Calculations on Pmc2₁ MgZnO2 with an Hf-for-Zn substitution level of 3.12% (6.6×10²⁰ cm⁻³) (atomically ordered alloy, neutral dopants on a regular lattice, r2SCAN cell of the dopant-free crystal, SOC off) with TASK on r2SCAN geometries (remark: not checked against measurements) yield an average energy above the valence band maximum of the Hf d level in the conduction band of 6.88 eV, a lower edge of the Hf d level in the conduction band relative to the VBM of 6.51 eV, an energy above the valence band edge of the top of the Hf d level in the conduction band of 7.49 eV, a fractional occupation of the Hf d level in the conduction band of 0.0 % and a weight on the Hf site of the Hf d level in the CB of 50 %.